DFT results

formula	case	theory	remark	result
amorphous HfO2 slab terminated by 6.7 F per nm²	reaction F* + HfCp(NMe2)3 → NMe2* + Hf(C5H5)F(NMe2)2 (HfCp(NMe2)3 = (cyclopentadienyl)tris(dimethylamido)hafnium), 10 Pa gas pressure, 1.19 nm² cell	transition-state theory on rev-vdW-DF2//r2SCAN+rVV10	this method missed its lab check on sticking probabilities; one patch of a glass that a learned potential made; the saddle may be that of another motion; the slab has a lower form	Arrhenius parameter E_a for the rate constant from the adsorbed state at 250 °C 0.75 eV; log10 k_fwd (k_fwd in s⁻¹, adsorbed reactant) at 250 °C 7.8; log10 k_r (reverse reaction, k_r in s⁻¹) at 250 °C 9.3; lg of the reactive collision probability at the surface at 250 °C -0.4
methylated amorphous SiO2 (a model of SiOCH), with 2.8 Si-CH3 and 1.4 OH per nm², carrying the product of O-H* + Ru(EtCp)(NC4H4) → O-Ru(EtCp)* + pyrrole	reaction Ru(EtCp)* + H2 → RuH(EtCp)* + H* (with that H on an atom that held the fragment), 10 Pa gas pressure, 1.45 nm² cell	transition-state theory on r2SCAN+rVV10	not checked against measurements; one patch of a glass that a learned potential made; the reference surface relaxed to a lower form; the slab may have a lower form	Arrhenius parameter E_a for the rate constant from the adsorbed state at 250 °C 1.01 eV; log10 of the pre-exponential factor for the reaction from the adsorbed state in s⁻¹ at 250 °C 13.0; log10 k_fwd (k_fwd in s⁻¹, adsorbed reactant) at 250 °C 3.3; log10(r_fwd / s⁻¹) per site at 250 °C, reverse reaction neglected -2.1
clean Ru(0001)	reaction Co(iPr-amd)2 → C16H33CoN4* + H* (by C-H scission; Co(iPr-amd)2 = bis(N,N'-diisopropylacetamidinato)cobalt), 10 Pa gas pressure, 1.57 nm² cell	transition-state theory on optB88-vdW//r2SCAN+rVV10	r2SCAN+rVV10 missed its lab check on sticking probabilities; the adsorbed molecule has a nearly broken bond	Arrhenius parameter E_a for the rate constant from the adsorbed state at 250 °C 0.42 eV; log10 k_fwd (k_fwd in s⁻¹, adsorbed reactant) at 250 °C 9.0
Si(100)-(2×1), with one OH and one H on each dimer, and every OH on the same side of the row	reaction Ru(tmm)(CO)3 → Ru(tmm)(CO)2* + CO (Ru(tmm)(CO)3 = tricarbonyl(trimethylenemethane)ruthenium), 1.18 nm² cell, gas at 10 Pa	transition-state theory on optB88-vdW//r2SCAN+rVV10	r2SCAN+rVV10 missed its lab check on sticking probabilities	Arrhenius parameter E_a for the rate constant from the adsorbed state at 250 °C 1.59 eV; log10 k_fwd (k_fwd in s⁻¹, adsorbed reactant) at 250 °C -2.3; log10 k_r (reverse reaction, k_r in s⁻¹) at 250 °C 8.8; lg of the reactive collision probability at the surface at 250 °C -14.2
clean W(110)	reaction C2F3O* + H2O → C2HF3O + OH* at a full inhibitor layer of CF3COOH (bound by CF3COOH → C2OF3* + O* + ½ H2; 3.4 per nm²), 10 Pa gas pressure, 1.48 nm² cell	transition-state theory on rev-vdW-DF2//r2SCAN+rVV10	r2SCAN+rVV10 missed its lab check on layers' densities and losses	Arrhenius parameter E_a for the rate constant from the adsorbed state at 250 °C 0.68 eV; log10 k_fwd (k_fwd in s⁻¹, adsorbed reactant) at 250 °C 4.9; log10 k_r (reverse reaction, k_r in s⁻¹) at 250 °C 8.8; −k_B d ln k_des/d(1/T) of the gaseous product at 250 °C 1.12 eV; 250 °C desorption rate constant of the gaseous product, as log10(k/s⁻¹) 9.1; lg of the reactive collision probability at the surface at 250 °C -4.9
bare TiN(100) slab	reaction [C3H4F3S]* + MoCl5 → Cl* + [C3H4F3S]MoCl4 at a full inhibitor layer of CF3C2H4SH (bound by CF3C2H4SH → C3H4SF3* + ½ H2; 5.6 per nm²), 10 Pa gas pressure, 1.78 nm² cell	transition-state theory on r2SCAN+rVV10	not checked against measurements; from a constrained structure, not a true saddle; the top may be a constrained point on the way into the layer; with estimated vibrations	Arrhenius parameter E_a for the rate constant from the adsorbed state at 400 °C 3.26 eV; log10 of the pre-exponential factor for the reaction from the adsorbed state in s⁻¹ at 400 °C 10.8; log10 k_fwd (k_fwd in s⁻¹, adsorbed reactant) at 400 °C -13.6; lg of the reactive collision probability at the surface at 400 °C -28.9
clean Cu(110)	reaction MoCl5 → MoCl4* + Cl* at a full inhibitor layer of (dimethylamino)trimethylsilane (bound by SiMe3(NMe2) → SiC5H14N* + ½ H2; 1.9 per nm²), 10 Pa gas pressure, 1.08 nm² cell	transition-state theory on optB88-vdW//r2SCAN+rVV10	not checked against measurements; an unconfirmed saddle; the inhibitors move aside, over an unknown barrier; with estimated vibrations	Arrhenius parameter E_a for the rate constant from the adsorbed state at 400 °C 0.38 eV; log10 k_fwd (k_fwd in s⁻¹, adsorbed reactant) at 400 °C 10.3; log10 k_r (reverse reaction, k_r in s⁻¹) at 400 °C 8.4; log10(r_fwd / s⁻¹) per site at 400 °C, reverse reaction neglected 4.1
(0001)-oriented wurtzite ZnO with a hydroxyl-terminated surface carrying 5.6 bridged OH groups/nm²	reaction O-H* + MoF6 → O-MoF5* + HF (with that O pulled off the surface in the product's settled form), 10 Pa gas pressure, 1.08 nm² cell	transition-state theory on HSE06-D3(BJ)//r2SCAN+rVV10	r2SCAN+rVV10 missed its lab check on sticking probabilities; includes a rearrangement of the surface; the polar slab has an unscreened field; the saddle may be that of another motion	Arrhenius parameter E_a for the rate constant from the adsorbed state at 250 °C 1.00 eV; log10 k_fwd (k_fwd in s⁻¹, adsorbed reactant) at 250 °C 6.1